Simulation summary

r²SCAN run on GaV3 (space group Cmcm, No. 63) finished: shear modulus = 86.3 GPa, Young's modulus = 219 GPa, Poisson ratio = 0.27, density = 6.80 g/cm³, hydrostatic bulk modulus = 158 GPa, universal anisotropy index = 0.28; vs experimental value: GaV3 (Pm-3n): density 6.64 g/cm³ (x-ray lattice parameters)
r²SCAN run on InCuNi4 (space group F-43m, No. 216) finished: shear modulus = 58.7 GPa, Young's modulus = 158 GPa, Poisson ratio = 0.34, density = 9.21 g/cm³, hydrostatic bulk modulus = 169 GPa, universal anisotropy index = 0.09
r²SCAN run on V4O13As2 (space group P1, No. 1) finished: shear modulus = 68.6 GPa, Young's modulus = 170 GPa, Poisson ratio = 0.24, density = 4.46 g/cm³, hydrostatic bulk modulus = 107 GPa, universal anisotropy index = 0.37
r2SCAN+rVV10 run on YLa4Se5 (space group I4/mmm, No. 139) finished: shear modulus = 34.3 GPa, Young's modulus = 89.7 GPa, Poisson ratio = 0.31, density = 6.33 g/cm³, hydrostatic bulk modulus = 77.7 GPa, universal anisotropy index = 3.9
r²SCAN run on AgCa8N4 (space group I4/m, No. 87) finished: shear modulus = 23.0 GPa, Young's modulus = 59.9 GPa, Poisson ratio = 0.30, density = 2.88 g/cm³, hydrostatic bulk modulus = 49.2 GPa, universal anisotropy index = 1.7
r²SCAN run on InRh2Mg (space group P4/mmm, No. 123) finished: shear modulus = 79.5 GPa, Young's modulus = 204 GPa, Poisson ratio = 0.28, density = 9.18 g/cm³, hydrostatic bulk modulus = 154 GPa, universal anisotropy index = 0.25
r²SCAN run on Ir2SrGeAs (space group I4mm, No. 107) finished: shear modulus = 41.9 GPa, Young's modulus = 107 GPa, Poisson ratio = 0.28, density = 10.3 g/cm³, hydrostatic bulk modulus = 63.8 GPa, universal anisotropy index = 2.6
r²SCAN run on ZnCuNiLa (space group R3m, No. 160) finished: shear modulus = 27.4 GPa, Young's modulus = 73.9 GPa, Poisson ratio = 0.35, density = 7.28 g/cm³, hydrostatic bulk modulus = 81.3 GPa, universal anisotropy index = 0.83
r²SCAN run on TbO2H (space group P21/m, No. 11) finished: shear modulus = 59.3 GPa, Young's modulus = 152 GPa, Poisson ratio = 0.28, density = 7.11 g/cm³, hydrostatic bulk modulus = 118 GPa, universal anisotropy index = 0.36; vs experimental value: density 6980 kg/m³ (monoclinic)
r²SCAN run on Sn2Zr9Hf (space group P4/mmm, No. 123) finished: shear modulus = 42.0 GPa, Young's modulus = 111 GPa, Poisson ratio = 0.32, density = 7.56 g/cm³, hydrostatic bulk modulus = 100 GPa, universal anisotropy index = 2.2
r²SCAN run on Sc4Ni3Ga (space group R-3m) finished: shear modulus = 49.4 GPa, Young's modulus = 129 GPa, Poisson ratio = 0.30, density = 5.40 g/cm³, hydrostatic bulk modulus = 109 GPa, universal anisotropy index = 0.06
r2SCAN+rVV10 run on C11H10N2O4 (space group P-1, No. 2) finished: shear modulus = 6.6 GPa, Young's modulus = 17.2 GPa, Poisson ratio = 0.30, density = 1.51 g/cm³, hydrostatic bulk modulus = 12.3 GPa, universal anisotropy index = 7.4
r2SCAN+rVV10 run on SnBi3 (space group R-3m) finished: shear modulus = 12.5 GPa, Young's modulus = 33.3 GPa, Poisson ratio = 0.34, density = 9.26 g/cm³, hydrostatic bulk modulus = 31.2 GPa, universal anisotropy index = 3.0
r²SCAN run on MoNb4Si3 (space group I4/mcm, No. 140) finished: shear modulus = 117 GPa, Young's modulus = 296 GPa, Poisson ratio = 0.27, density = 7.34 g/cm³, hydrostatic bulk modulus = 213 GPa, universal anisotropy index = 0.15
r²SCAN run on vacancy-ordered double perovskite K2PdCl6 (space group Fm-3m) finished: shear modulus = 9.4 GPa, Young's modulus = 24.0 GPa, Poisson ratio = 0.27, density = 2.84 g/cm³, hydrostatic bulk modulus = 17.7 GPa, universal anisotropy index = 0.26
r2SCAN+U run on Co2Bi11O20 (space group P1, No. 1) finished: shear modulus = 29.6 GPa, Young's modulus = 73.1 GPa, Poisson ratio = 0.23, density = 8.59 g/cm³, hydrostatic bulk modulus = 45.4 GPa, universal anisotropy index = 0.55
r²SCAN run on phenakite-type ZnLiAsO4 finished: shear modulus = 27.2 GPa, Young's modulus = 73.2 GPa, Poisson ratio = 0.34, density = 3.94 g/cm³, hydrostatic bulk modulus = 78.4 GPa, universal anisotropy index = 0.51
r2SCAN+rVV10 run on C16H12 (space group P21/c, No. 14) finished: shear modulus = 4.9 GPa, Young's modulus = 13.0 GPa, Poisson ratio = 0.32, density = 1.30 g/cm³, hydrostatic bulk modulus = 11.5 GPa, universal anisotropy index = 6.0
r²SCAN run on ZnInP (space group R-3m) finished: shear modulus = 28.0 GPa, Young's modulus = 69.8 GPa, Poisson ratio = 0.25, density = 5.58 g/cm³, hydrostatic bulk modulus = 45.0 GPa, universal anisotropy index = 0.27
r2SCAN+rVV10 run on BiPr2 (space group I4/mmm, No. 139) finished: shear modulus = 31.5 GPa, Young's modulus = 79.7 GPa, Poisson ratio = 0.27, density = 8.34 g/cm³, hydrostatic bulk modulus = 56.5 GPa, universal anisotropy index = 0.39
r²SCAN run on Zn7CuCa2 (space group P-4m2, No. 115) finished: shear modulus = 11.3 GPa, Young's modulus = 31.9 GPa, Poisson ratio = 0.41, density = 5.50 g/cm³, hydrostatic bulk modulus = 59.0 GPa, universal anisotropy index = 7.0
r²SCAN run on MoV2Ti (space group Immm, No. 71) finished: shear modulus = 62.7 GPa, Young's modulus = 167 GPa, Poisson ratio = 0.33, density = 6.90 g/cm³, hydrostatic bulk modulus = 164 GPa, universal anisotropy index = 0.45
r²SCAN run on TmAuGe (space group P63mc) finished: shear modulus = 51.3 GPa, Young's modulus = 133 GPa, Poisson ratio = 0.29, density = 12.1 g/cm³, hydrostatic bulk modulus = 104 GPa, universal anisotropy index = 0.28
r2SCAN+U run on FeZnPb2O6 (space group R3, No. 146) finished: shear modulus = 50.6 GPa, Young's modulus = 135 GPa, Poisson ratio = 0.33, density = 8.44 g/cm³, hydrostatic bulk modulus = 125 GPa, universal anisotropy index = 0.60